Calculations on the reaction Ru(C2H5)Cp(CO)2* → RuCp(CO)2* + C2H5* on Ru(10-15) precovered with 4.1 C2H5 per nm² (1.69 nm² cell) with harmonic transition-state theory on rev-vdW-DF2 (remark: this method missed its lab check on clean surfaces' barriers; any barrier to entering the layer is left out; may be too fast, as any rise to the separated fragments isn't counted) yield a log10 of the reaction probability per collision from the gas (300 °C, if the layer doesn't block it) of 0.0.

With harmonic transition-state theory on r²SCAN+rVV10//rev-vdW-DF2, we obtain for the reaction Rh(EtCp)(cod)* → Rh(cod)* + (EtCp)* on Rh(211) precovered with 7.9 NH per nm² (1.78 nm² cell, cod: 1,5-cyclooctadiene) (remark: the same calculation in rev-vdW-DF2 missed its lab check on clean surfaces' barriers; any barrier to entering the layer is left out; only an estimate, as no saddle converged; the slab's lower magnetic state isn't used; may be too fast, as any rise to the separated fragments isn't counted) a log10 of the reaction probability per collision from the gas (300 °C, if the layer doesn't block it) of -2.6.